Calculated properties

According to PBE, Zn₇S₂Se₅ (R3m) (under uniaxial strain of +1.5% in the [0001] direction) has a mean transverse strain of -0.348 %.

According to PBEsol, wurtzite indium monophosphide (under uniaxial strain of -0.8% in the [11̄00] direction) has a mean transverse strain of 0.222 %.

At the PBEsol level, Zr₅Al₂C₃ (R3̄m) (under uniaxial strain of -1.6% in the [0001] direction) shows a mean transverse strain of 0.325 %.

At the PBE level, HfTi₄N₅ (R3̄m) (under uniaxial strain of +1.5% in the [112̄0] direction) shows a mean transverse strain of -0.346 %.

According to PBEsol, MgZnO₂ (R3̄m) (under uniaxial strain of -1% in the [0001] direction) has a mean transverse strain of 0.245 %.

At the rev-vdW-DF2 level, Mo₂SeTe₃ (P3m1) (under uniaxial strain of +0.8% in the [0001] direction) shows a mean transverse strain of -0.053 %.

According to PBEsol, GaAlN₂ (P3m1) (under uniaxial strain of +2% in the [0001] direction) has a mean transverse strain of -0.362 %.

At the PBEsol level, InGaO3 (R3c) (-0.8% uniaxial strain along [11-20]) shows a mean transverse strain of 0.279 %.

According to PBEsol, manganese(II) niobate (P4₂/mnm) (under uniaxial strain of +1.6% in the [110] direction) has a mean transverse strain of -0.225 %.

According to rev-vdW-DF2, Cu₂SSe (P3m1) (under uniaxial strain of -0.5% in the [112̄0] direction) has a mean transverse strain of 0.178 %.

According to PBEsol, NiAs-type nickel monotelluride (P6₃/mmc) (under uniaxial strain of -3% in the [0001] direction) has a mean transverse strain of 0.900 %.

According to PBEsol, BaCuF₄ (Cmc2₁) (under uniaxial strain of -1% in the [100] direction) (remark: doubtful) has a mean transverse strain of 0.350 %.